Computed values

LiSbSeS (Cc) | LAK (remark: doubtful: it includes the strain energy of another functional's geometry) | energy of mixing from LiSbS2 and LiSbSe2 in the C2/c structure: -14.46 meV/atom